Calculated properties

Calculations on La$_{2}$Pt$_{3}$Al$_{4}$Sn in P$\bar{4}$m2 with r²SCAN yield a closest Pt–Al contact distance of 2.45 Å, a closest Al–Sn contact distance of 2.69 Å and a closest La–Al contact distance of 3.31 Å.
With r²SCAN, we obtain for TiMo$_{3}$ in Fm$\bar{3}$m a Mo–Mo nearest-neighbor distance of 2.72 Å and a closest Ti–Mo contact distance of 2.72 Å.
Calculations on NiAu$_{6}$Zn$_{3}$ in P2$_{1}$/m with r²SCAN yield a closest Ni–Au contact distance of 2.60 Å and a closest Au–Zn contact distance of 2.65 Å.
Calculations on C$_{24}$H$_{30}$CdN$_{4}$O$_{10}$S$_{2}$ in C2 with r²SCAN+rVV10 yield a closest N–H contact distance of 1.01 Å, a closest H–C contact distance of 1.08 Å, a closest C–O contact distance of 1.25 Å, a C–C nearest-neighbor distance of 1.38 Å, a closest O–S contact distance of 1.44 Å and a closest Cd–O contact distance of 2.23 Å.
With r²SCAN+U+rVV10, we obtain for CsMo$_{3}$I$_{3}$Cl$_{4}$ in P$\bar{3}$1c a closest Mo–Cl contact distance of 2.48 Å, a closest Mo–I contact distance of 2.80 Å, a closest Cs–I contact distance of 3.74 Å and a closest Cs–Cl contact distance of 3.96 Å.
With r²SCAN+rVV10, we obtain for KNaRuCl$_{6}$ in P$\bar{3}$1c a closest Ru–Cl contact distance of 2.34 Å, a closest Na–Cl contact distance of 2.76 Å and a closest K–Cl contact distance of 3.06 Å.
With r²SCAN, we obtain for Hf$_{4}$Mn$_{3}$Ir in Pmmm a closest Hf–Ir contact distance of 2.82 Å and a closest Hf–Mn contact distance of 2.82 Å.
With r²SCAN, we obtain for CrMnP in P$\bar{6}$2m a closest Cr–P contact distance of 2.34 Å and a closest Mn–P contact distance of 2.52 Å.
With r²SCAN+rVV10, we obtain for Cs$_{2}$LiVS$_{4}$ in Fddd a closest V–S contact distance of 2.15 Å, a closest Li–S contact distance of 2.40 Å and a closest Cs–S contact distance of 3.52 Å.
With r²SCAN, we obtain for CaCuSi3 in I4mm a closest Cu–Si contact distance of 2.34 Å and a closest Ca–Si contact distance of 3.13 Å.
With r²SCAN+U, we obtain for AlVO$_{3}$ in P1 a closest Al–O contact distance of 1.79 Å and a closest V–O contact distance of 1.89 Å.
With r²SCAN, we obtain for Au$_{2}$PbBi in Amm2 an Au–Au nearest-neighbor distance of 2.91 Å, a closest Au–Bi contact distance of 2.93 Å and a closest Au–Pb contact distance of 2.93 Å.
With r²SCAN+rVV10, we obtain for La$_{3}$CI$_{5}$ in P$\bar{1}$ a C–C nearest-neighbor distance of 1.40 Å, a closest La–C contact distance of 2.37 Å and a closest La–I contact distance of 3.13 Å.
With r²SCAN+rVV10, we obtain for Ta$_{4}$BTe$_{4}$ in Pbam a B–B nearest-neighbor distance of 2.10 Å, a closest Ta–B contact distance of 2.41 Å and a closest Ta–Te contact distance of 2.81 Å.
With r²SCAN, we obtain for Na$_{2}$Mg$_{2}$O$_{3}$ in P2$_{1}$/c a closest Mg–O contact distance of 1.93 Å and a closest Na–O contact distance of 2.33 Å.
With r²SCAN, we obtain for orthorhombic Ru2ZnB2 in #65 a B–B nearest-neighbor distance of 1.81 Å, a closest Ru–B contact distance of 2.20 Å and a closest Zn–B contact distance of 2.60 Å.
Calculations on C$_{13}$H$_{11}$AgClN$_{3}$ in P$\bar{1}$ with r²SCAN+rVV10 yield a closest C–H contact distance of 1.08 Å, a closest C–N contact distance of 1.33 Å, a C–C nearest-neighbor distance of 1.35 Å, a closest Ag–C contact distance of 2.07 Å and a closest Ag–Cl contact distance of 2.39 Å.
Calculations on K$_{2}$N$_{3}$ in Fdd2 with r²SCAN+rVV10 yield a N–N nearest-neighbor distance of 1.18 Å and a closest K–N contact distance of 2.80 Å.
Calculations on EuSi$_{7}$N$_{10}$ in Pc with r²SCAN yield a closest Si–N contact distance of 1.66 Å and a closest Eu–N contact distance of 2.59 Å.
Calculations on Pd4Pt in I4/m with r²SCAN yield a Pd–Pd nearest-neighbor distance of 2.76 Å and a closest Pd–Pt contact distance of 2.77 Å.
With r²SCAN, we obtain for Sr$_{2}$YPt$_{4}$Ga$_{3}$ in P$\bar{4}$m2 a closest Pt–Ga contact distance of 2.54 Å, a closest Y–Pt contact distance of 2.78 Å and a closest Sr–Ga contact distance of 3.33 Å.
Calculations on ZrFeP in P$\bar{6}$2m with r²SCAN yield a closest Fe–P contact distance of 2.40 Å and a closest Zr–P contact distance of 2.64 Å.
With r²SCAN, we obtain for Sr$_{3}$Cu$_{2}$Ga$_{4}$ in C2/m a closest Cu–Ga contact distance of 2.49 Å, a closest Sr–Cu contact distance of 3.34 Å and a closest Sr–Ga contact distance of 3.34 Å.
With r²SCAN, we obtain for YAu$_{2}$Zn$_{4}$ in P4$_{2}$/mnm a closest Au–Zn contact distance of 2.57 Å and a closest Y–Au contact distance of 3.09 Å.
Calculations on Y3ScIr8 in R3m with r²SCAN yield an Ir–Ir nearest-neighbor distance of 2.63 Å, a closest Sc–Ir contact distance of 3.06 Å and a closest Y–Ir contact distance of 3.06 Å.
With r²SCAN, we obtain for Mg$_{6}$MnGa$_{2}$ in Cm a Mn–Mn nearest-neighbor distance of 2.75 Å, a closest Mg–Mn contact distance of 2.81 Å and a closest Mg–Ga contact distance of 2.84 Å.
With r²SCAN+U+rVV10, we obtain for Tl$_{2}$MnI$_{2}$Br$_{2}$ in C2/m a closest Mn–Br contact distance of 2.61 Å, a closest Mn–I contact distance of 2.98 Å and a closest Tl–Br contact distance of 3.16 Å.
Calculations on MnIr$_{3}$ in P6$_{3}$/mmc with r²SCAN yield a closest Mn–Ir contact distance of 2.67 Å.
With r²SCAN, we obtain for SrHfZr2N4 in R3m a closest Hf–N contact distance of 2.20 Å, a closest Zr–N contact distance of 2.23 Å and a closest Sr–N contact distance of 2.60 Å.
With r²SCAN, we obtain for Sr$_{2}$Pt$_{2}$ZnAl in Ibam a closest Pt–Al contact distance of 2.52 Å, a closest Pt–Zn contact distance of 2.62 Å and a closest Sr–Pt contact distance of 3.26 Å.
Calculations on tetragonal Hf2Pd2AlBi in #122 with r²SCAN yield a closest Hf–Pd contact distance of 2.63 Å, a closest Pd–Al contact distance of 2.67 Å and a closest Pd–Bi contact distance of 2.79 Å.
Calculations on BaAuSnGe$_{2}$ in I4mm with r²SCAN yield a closest Au–Ge contact distance of 2.64 Å, a closest Au–Sn contact distance of 2.78 Å and a closest Ba–Ge contact distance of 3.57 Å.